{"compound": "gaseous Ir(NMe2)3", "system": "name: tris(dimethylamido)iridium", "method": "binary-encounter-Bethe (BEB) theory on G0W0 levels//ωB97X-D3(BJ)", "remark": "not checked against measurements", "σ_ion (total, electron impact, 50 eV) [Å²]": 34.7, "σ_ion (total, electron impact, 70 eV) [Å²]": 36.1, "σ_ion (total, electron impact, 100 eV) [Å²]": 34.8, "σ_ion (total, electron impact, 200 eV) [Å²]": 27.3, "σ_ion (total, electron impact, 500 eV) [Å²]": 15.9, "σ_ion (total, electron impact, 1000 eV) [Å²]": 9.63}
{"compound": "gaseous Mo(CO)5(CNMe)", "system": "name: pentacarbonyl(methyl isocyanide)molybdenum", "method": "binary-encounter-Bethe (BEB) theory on G0W0 levels//ωB97X-D3(BJ)", "remark": "not checked against measurements", "σ_ion (total, electron impact, 50 eV) [Å²]": 26.1, "σ_ion (total, electron impact, 70 eV) [Å²]": 28.3, "σ_ion (total, electron impact, 100 eV) [Å²]": 28.2, "σ_ion (total, electron impact, 200 eV) [Å²]": 23.4, "σ_ion (total, electron impact, 500 eV) [Å²]": 14.2, "σ_ion (total, electron impact, 1000 eV) [Å²]": 8.74}
{"compound": "gaseous GeMe3(Me-amd)", "system": "name: (N,N'-dimethylacetamidinato)trimethylgermane", "method": "binary-encounter-Bethe (BEB) theory on G0W0 levels//ωB97X-D3(BJ)", "remark": "not checked against measurements", "σ_ion (total, electron impact, 50 eV) [Å²]": 28.5, "σ_ion (total, electron impact, 70 eV) [Å²]": 29.9, "σ_ion (total, electron impact, 100 eV) [Å²]": 28.8, "σ_ion (total, electron impact, 200 eV) [Å²]": 22.5, "σ_ion (total, electron impact, 500 eV) [Å²]": 13.0, "σ_ion (total, electron impact, 1000 eV) [Å²]": 7.84}
{"compound": "gaseous InMe(NiPr2)", "system": "name: (diisopropylamido)(methyl)indium", "method": "binary-encounter-Bethe (BEB) theory on G0W0 levels//ωB97X-D3(BJ)", "remark": "not checked against measurements", "σ_ion (total, electron impact, 50 eV) [Å²]": 27.5, "σ_ion (total, electron impact, 70 eV) [Å²]": 28.9, "σ_ion (total, electron impact, 100 eV) [Å²]": 28.0, "σ_ion (total, electron impact, 200 eV) [Å²]": 22.1, "σ_ion (total, electron impact, 500 eV) [Å²]": 13.0, "σ_ion (total, electron impact, 1000 eV) [Å²]": 7.92}
{"compound": "gaseous Mo(EtCp)(CO)(NO)", "system": "name: carbonyl(ethylcyclopentadienyl)(nitrosyl)molybdenum", "method": "binary-encounter-Bethe (BEB) theory on G0W0 levels//ωB97X-D3(BJ)", "remark": "not checked against measurements", "σ_ion (total, electron impact, 50 eV) [Å²]": 28.7, "σ_ion (total, electron impact, 70 eV) [Å²]": 30.4, "σ_ion (total, electron impact, 100 eV) [Å²]": 29.7, "σ_ion (total, electron impact, 200 eV) [Å²]": 23.8, "σ_ion (total, electron impact, 500 eV) [Å²]": 14.1, "σ_ion (total, electron impact, 1000 eV) [Å²]": 8.61}